First-principles data

compound	case	method	remark	stable charge state q for any E$_F$ in the a-In$_2$O$_3$ gap [e]
interstitial H near the interface of amorphous HfO2 on amorphous In2O3	0.9 Å into the amorphous In2O3 from interface 1, bonded to 1 O at charge +1, bonded to 2 In at charge -1	HISS	one site in one model; shallow levels aren't counted	1